Simulation summary

Task: estimate the LAK on r²SCAN geometries result for an O atom (bonded to 1 In and 2 Ga; 3.17 Å from the defect) at interstitial H (charge +1; as a hydroxyl; nearest metals Ga at 2.4 Å, Ga at 2.5 Å, In at 3.0 Å, Ga at 3.2 Å and Ga at 3.3 Å) in In-Ga-O in the amorphous phase (In:Ga at. ratio 1:2) (remark: such values missed their lab check; a learned potential made the glass; includes a lasting rearrangement of the glass).
Answer: electric quadrupole coupling constant C_Q of the O-17 nucleus 4.94 MHz

Task: estimate the HSE06 on r²SCAN geometries result for an O atom (bonded to 3 Ga at 1.85 to 1.93 Å) (the higher in coupling of 2 such) in In-Ga-O in the amorphous phase (In:Ga at. ratio 1:5) (defect-free, quenched sample 3) (remark: such values missed their lab check; a learned potential made the glass).
Answer: electric quadrupole coupling constant C_Q of the O-17 nucleus 6.90 MHz

Task: estimate the LAK on r²SCAN geometries result for an O atom (bonded to 1 Ga and 3 Zn; 3.91 Å from the defect) at interstitial H (charge +1; as a hydroxyl; nearest metals Zn at 2.3 Å, Ga at 2.4 Å, Zn at 2.5 Å, Ga at 2.7 Å and Ga at 3.2 Å) in Ga-Zn-O in the amorphous phase (Ga:Zn at. ratio 2:1) (remark: such values missed their lab check; a learned potential made the glass; includes a lasting rearrangement of the glass).
Answer: electric quadrupole coupling constant C_Q of the O-17 nucleus 1.78 MHz

Q: What does LAK on r²SCAN geometries give for an O atom (neighbours Zn at 1.98 Å (which has 4 O), In at 2.08 Å (5 O), Zn at 2.28 Å (5 O), In at 2.30 Å (5 O); 2.66 Å from the defect) at interstitial H (charge -1; as H on metal; nearest metals Zn at 1.6 Å, In at 1.9 Å, In at 3.1 Å, In at 3.3 Å and Zn at 3.5 Å) in amorphous 2:1:3 indium-gallium-zinc oxide (remark: such values missed their lab check; a learned potential made the glass; usually not the lowest form at this charge)?
A: The electric quadrupole coupling constant C_Q of the O-17 nucleus is 3.92 MHz and the η (EFG) is 0.12.